DFT results

Within rev-vdW-DF2, AbbA–BccB–CbbC–BaaB-stacked 4L GaS (atomic planes listed from the bottom, A/B/C for anions and a/b/c for cations) (remark: not checked against measurements; this method probably binds layers somewhat too strongly) is found to have an Eb per interface of 15.85 meV Å⁻².
Within r²SCAN+rVV10, a 5-layer stack of InSe in AbbA BccB CaaC BccB AbbA stacking (atomic planes listed from the bottom, A/B/C for anions and a/b/c for cations) (remark: not checked against measurements) is found to have an Eb per interface of 14.89 meV Å⁻², an electrostatic potential jump from the vacuum below to the vacuum above of 0.0 mV and a vertical 2D polarization (up is positive) of 0.000 pC/m.
Within r²SCAN+rVV10, 1L H-MoTe₂ on polar 1L CuBiP₂S₆ (√3×√3 on 1×1 cells, rotated by 30°, the polar layer strained to fit, the polar layer's dipole away from H-MoTe2, which lies on its side without the Cu) (remark: not checked against measurements) is found to have an interlayer binding energy Eb of 18.27 meV Å⁻², a van der Waals gap (distance between facing atomic planes) of 3.400 Å, an electrostatic potential difference (top vacuum minus bottom vacuum) of -0.278 V and an electron transfer from the polar layer to H-MoTe2 of -0.67 ×10¹² cm⁻².
1L H-WTe₂ on polar 1L Ga₂S₃ (α-In₂Se₃ type) (1×1 on 1×1 cells, the polar layer strained to fit, the polar layer's dipole away from H-WTe2, which lies on its sixfold side) was studied in optB86b-vdW (remark: not checked against measurements; rough, as the gap is nearly or fully closed; sensitive to the choice of valence shells), where its interlayer binding energy Eb equals 24.20 meV Å⁻² and its van der Waals gap (distance between facing atomic planes) equals 3.200 Å.
a 5-layer WS₂ multilayer with the stacking sequence AbA CaC AbA BaB AbA (atomic planes listed from the bottom, A/B/C for anions and a/b/c for cations) was studied in rev-vdW-DF2 (remark: not checked against measurements; this method probably binds layers somewhat too strongly), where its Eb per interface equals 22.71 meV Å⁻².
a bilayer of SnSSe (Se-Sn-S from the bottom) on HfSe2 sliding from AbC AbC to AbC BcA stacking (sites lettered from the bottom, anions in capitals, strained to a common lattice) was studied in DFT (LDA) (remark: not checked against measurements; the LDA lacks long-range dispersion), where its Eb in AbC AbC stacking equals 13.06 meV Å⁻².
Within optB86b-vdW, a bilayer of GaSe-type GaInS2 (S-In-Ga-S from the bottom) on PtSe2 sliding from AbC AbbA to AbC BccB stacking (stacking written from the bottom layer up, anion sites capitalized, lattice mismatch fully accommodated by strain) (remark: not checked against measurements; sensitive to the choice of valence shells) is found to have an interlayer binding energy (in AbC AbbA stacking) of 20.57 meV/Å², a ΔEs per unit cell, starting from AbC AbbA stacking of 19.70 meV per unit cell, an area-normalized sliding barrier for sliding away from AbC AbbA stacking of 1.647 meV Å⁻², a sliding barrier out of AbC BccB stacking of 14.54 meV per unit cell and a peak interlayer shear stress (out of AbC AbbA stacking) of 396 MPa.
the ZrSSe/PtSe₂ heterobilayer (ZrSSe on top, ordered S-Zr-Se from the bottom) under interlayer sliding from AbC AcB to AbC BaC stacking (stacking written from the bottom layer up, anion sites capitalized, lattice mismatch fully accommodated by strain) was studied in rev-vdW-DF2 (remark: not checked against measurements; sensitive to the choice of valence shells), where its interlayer binding energy per unit area for the AbC BaC stacking equals 19.02 meV Å⁻², its Eb for sliding out of AbC BaC stacking equals 22.81 meV per unit cell, its area-normalized sliding barrier from AbC BaC stacking equals 1.910 meV Å⁻², its Eb for sliding out of AbC AcB stacking equals 6.53 meV per unit cell and its maximum interlayer shear stress for sliding out of AbC BaC stacking equals 370 MPa.
Within optB86b-vdW, Ga₂SeTe (GaSe structure) bilayer, layers ordered Se-Ga-Ga-Te then Te-Ga-Ga-Se going up, under AbbA BccB → AbbA CaaC sliding (atomic planes listed from the bottom, A/B/C for anions and a/b/c for cations) (remark: not checked against measurements; sensitive to the choice of valence shells) is found to have an interlayer binding energy Eb of 19.04 meV Å⁻², a barrier to relative in-plane translation of the layers of 17.86 meV per unit cell, an interlayer sliding barrier per unit area of 1.332 meV Å⁻² and a maximum lateral force per unit area during interlayer sliding of 296 MPa.
Within DFT (LDA), a SnS₂-supported HfSSe layer (Se-Hf-S bottom to top) under the AbC AbC → AbC BcA sliding transition (stacking written from the bottom layer up, anion sites capitalized, lattice mismatch fully accommodated by strain) (remark: not checked against measurements; the LDA lacks long-range dispersion) is found to have an Eb in AbC AbC stacking of 12.70 meV Å⁻².
Within rev-vdW-DF2, 7L-WSe₂ in the AbA/BcB/CaC/AbA/BcB/CaC/AbA stacking configuration (atomic planes listed from the bottom, A/B/C for anions and a/b/c for cations) (remark: not checked against measurements; sensitive to the choice of valence shells) is found to have an Eb per interface of 22.51 meV Å⁻².
an antiparallel bilayer of GaSe-type AlTe sliding from AbbA BaaB to AbbA CbbC stacking (atomic planes listed from the bottom, A/B/C for anions and a/b/c for cations) was studied in optB86b-vdW (remark: not checked against measurements; sensitive to the choice of valence shells), where its interlayer binding energy (in AbbA CbbC stacking) equals 18.03 meV/Å², its activation energy for sliding out of the AbbA CbbC stacking equals 18.19 meV per unit cell, its sliding barrier per area (out of AbbA CbbC stacking) equals 1.262 meV/Å², its sliding barrier height leaving AbbA BaaB stacking equals 17.73 meV per unit cell and its peak interlayer shear stress (out of AbbA CbbC stacking) equals 278 MPa.
Within optB86b-vdW, a parallel bilayer of Bi2Te3 sliding from AbCaB CaBcA to AbCaB AbCaB stacking (sites lettered from the bottom, anions in capitals) (remark: not checked against measurements; sensitive to the choice of valence shells) is found to have an interlayer binding energy (in AbCaB CaBcA stacking) of 24.06 meV/Å², a sliding barrier (out of AbCaB CaBcA stacking) of 62.78 meV per unit cell, a sliding barrier per area (out of AbCaB CaBcA stacking) of 3.802 meV/Å², a sliding barrier (out of AbCaB AbCaB stacking) of 15.21 meV per unit cell and a peak interlayer shear stress (out of AbCaB CaBcA stacking) of 705 MPa.
Within rev-vdW-DF2, a 0°-aligned GaSe bilayer with one layer shifting laterally from AbbA BccB to AbbA CaaC registry (biaxial strain of +2%, stacking sequence read from the bottom up, capital letters denote anions) (remark: not checked against measurements; sensitive to the choice of valence shells) is found to have an interlayer binding energy Eb of 15.48 meV Å⁻², a barrier to relative in-plane translation of the layers of 16.27 meV per unit cell, an interlayer sliding barrier per unit area of 1.262 meV Å⁻² and a maximum lateral force per unit area during interlayer sliding of 285 MPa.
a two-layer WSSe stack with atomic planes S, W, Se, Se, W, S from bottom to top, under interlayer sliding from AbA BcB into AbA CaC stacking (biaxial strain of +4%, stacking sequence read from the bottom up, capital letters denote anions) was studied in rev-vdW-DF2 (remark: not checked against measurements; sensitive to the choice of valence shells), where its interlayer binding energy Eb equals 21.47 meV Å⁻², its barrier to relative in-plane translation of the layers equals 17.30 meV per unit cell, its interlayer sliding barrier per unit area equals 1.766 meV Å⁻² and its maximum lateral force per unit area during interlayer sliding equals 461 MPa.
Within DFT (LDA), an antiparallel bilayer of CdI2-type ZnI2 sliding from AbC AcB to AbC BaC stacking (sites lettered from the bottom, anions in capitals) (remark: not checked against measurements; the LDA lacks long-range dispersion) is found to have an interlayer binding energy Eb of 8.22 meV Å⁻².
a bilayer of α-In2Se3-type Ga2Te3 (fourfold side up) on α-In2Se3-type Ga2Te3 (fourfold side down) sliding from AbBcA BcAaB to AbBcA CaBbC stacking (sites lettered from the bottom, anions in capitals) was studied in DFT (LDA) (remark: not checked against measurements; rough, as the gap is nearly or fully closed; a layer's own planes slip at some shifts, so it may keep its form only by symmetry; the LDA lacks long-range dispersion), where its interlayer binding energy (in AbBcA BcAaB stacking) equals 16.58 meV/Å².
single-layer MoS₂ on top of polar single-layer α-In₂Se₃ (√7×√7 on 2×2 cells, rotated by 19°, the polar layer strained to fit, the polar layer's dipole towards MoS2, which lies on its fourfold side) was studied in rev-vdW-DF2 (remark: not checked against measurements; sensitive to the choice of valence shells), where its interlayer binding energy Eb equals 14.81 meV Å⁻² and its van der Waals gap (distance between facing atomic planes) equals 3.290 Å.
Within optB86b-vdW, a MoS₂ multilayer of 6 layers in the AbA BcB CaC BcB AbA BcB stacking order (atomic planes listed from the bottom, A/B/C for anions and a/b/c for cations) (remark: not checked against measurements; this method probably binds layers somewhat too strongly) is found to have an Eb per interface of 25.23 meV Å⁻².
Within rev-vdW-DF2, a parallel bilayer of GaSe-type AlSe on PtSe2 sliding from AbC AbbA to AbC BccB stacking (stacking written from the bottom layer up, anion sites capitalized, lattice mismatch fully accommodated by strain) (remark: not checked against measurements; sensitive to the choice of valence shells) is found to have an interlayer binding energy (in AbC AbbA stacking) of 17.57 meV/Å², a ΔEs per unit cell, starting from AbC AbbA stacking of 18.46 meV per unit cell, an area-normalized sliding barrier for sliding away from AbC AbbA stacking of 1.529 meV Å⁻², a sliding barrier out of AbC BccB stacking of 13.55 meV per unit cell and a peak interlayer shear stress (out of AbC AbbA stacking) of 363 MPa.
a parallel bilayer of MgCl2 on GaS sliding from AbbA BcA to AbbA CaB stacking (sites lettered from the bottom, anions in capitals, strained to a common lattice) was studied in DFT (LDA) (remark: not checked against measurements; the LDA lacks long-range dispersion), where its interlayer binding energy (in AbbA BcA stacking) equals 7.19 meV/Å².
Within rev-vdW-DF2, a bilayer of GaSe-type Ga2SSe (S-Ga-Ga-Se from the bottom) on SnS2 sliding from AbC AccA to AbC BaaB stacking (sites lettered from the bottom, anions in capitals, strained to a common lattice) (remark: not checked against measurements; sensitive to the choice of valence shells) is found to have an interlayer binding energy (in AbC AccA stacking) of 16.08 meV/Å², a sliding barrier per unit cell out of AbC AccA stacking of 16.26 meV per unit cell, a sliding barrier per area out of AbC AccA stacking of 1.383 meV Å⁻², an energy barrier to sliding out of AbC BaaB stacking of 14.79 meV per unit cell and a peak interlayer shear stress out of AbC AccA stacking of 314 MPa.
a 4-layer stack of H-MoTe2 in AbA BaB AbA BaB stacking (atomic planes listed from the bottom, A/B/C for anions and a/b/c for cations) was studied in rev-vdW-DF2 (remark: not checked against measurements; sensitive to the choice of valence shells), where its Eb per interface equals 24.06 meV Å⁻².
a parallel bilayer of CdI2-type CaCl2 sliding from AbC AbC to AbC BcA stacking (atomic planes listed from the bottom, A/B/C for anions and a/b/c for cations) was studied in rev-vdW-DF2 (remark: not checked against measurements; this method probably binds layers somewhat too strongly), where its interlayer binding energy (in AbC BcA stacking) equals 10.29 meV/Å², its sliding barrier out of AbC BcA stacking equals 21.27 meV per unit cell, its sliding barrier per area (out of AbC BcA stacking) equals 1.479 meV/Å² and its sliding barrier out of AbC AbC stacking equals 10.01 meV per unit cell.
a WS₂/MoS₂/WS₂ trilayer with AbA BcB AbA stacking (bottom to top) (stacking written from the bottom layer up, anion sites capitalized, lattice mismatch fully accommodated by strain) was studied in rev-vdW-DF2 (remark: not checked against measurements; this method probably binds layers somewhat too strongly), where its Eb per interface equals 22.64 meV Å⁻².
Within r²SCAN+rVV10, a bilayer of GaSe-type GaInS2 (S-In-Ga-S from the bottom) on GaSe sliding from AbbA BaaB to AbbA CbbC stacking (stacking written from the bottom layer up, anion sites capitalized, lattice mismatch fully accommodated by strain) (remark: not checked against measurements) is found to have an interlayer binding energy (in AbbA BaaB stacking) of 15.15 meV/Å², a sliding barrier height leaving AbbA BaaB stacking of 15.64 meV per unit cell, a sliding barrier per area (out of AbbA BaaB stacking) of 1.298 meV/Å² and an activation energy for sliding out of the AbbA CbbC stacking of 11.67 meV per unit cell.
Within optB86b-vdW, a 6-layer stack of BN in Ab Bc Ab Ca Bc Ca stacking (atomic planes listed from the bottom, A/B/C for anions and a/b/c for cations) (remark: not checked against measurements; this method probably binds layers somewhat too strongly) is found to have an Eb per interface of 25.66 meV Å⁻².